B5 In1 N6 (No. 156) was studied in PBE+D3(BJ), where its cell volume per atom equals 10.7 Å3/atom. Within DFT-PBE, Cs2CuInBr6 (Fm-3m) (at 1.5 GPa) is found to have a cell volume per atom of 31.6 Å3/atom. Co1 Cu1 Ni2 (No. 10) (-1.2% (010) biaxial strain) was studied in MACE-MPA-0 (machine-learned potential), where its cell volume per atom equals 11.0 Å3/atom. Al1 Co1 Cu1 (No. 156) was studied in EAM (force field) (remark: doubtful: it relaxed to a cell whose proportions differ from the given one's by over 8%), where its cell volume per atom equals 13.1 Å3/atom. Within DFT-PBE, Hf2 K1 O6 Sc1 (No. 38) (at 2.5 GPa) is found to have a cell volume per atom of 13.7 Å3/atom. Al1 As1 Ga1 Sb1 (No. 25) was studied in DFT-PBE, where its cell volume per atom equals 26.8 Å3/atom. Within DFT-PBEsol, Ba2ZrTiO6 (P4/mmm) (at 4 GPa) is found to have a cell volume per atom of 13.4 Å3/atom. Mo1 O12 W3 (No. 107) (uniaxially strained by -0.8% along [001]) was studied in DFT-PBEsol, where its cell volume per atom equals 13.9 Å3/atom.